DFT results

amorphous InGaZnO₄ with a low mass density of 5.24 g cm⁻³, Ga atom (bonded to 4 O; 2.70 Å from the defect) at an O vacancy holding one H (charge -1; as H on metal; the missing O was bonded to 2 In and 1 Ga; nearest metals In at 1.6 Å, In at 2.0 Å, In at 2.9 Å, In at 3.5 Å and Ga at 3.5 Å)
functional: LAK on r2SCAN geometries
remark: such values missed their lab check; a learned potential made the glass; metals trap two of the electrons, and in HSE06 such forms are almost never as stable as charge +1
gallium-71 quadrupolar coupling C_Q: 8.9 MHz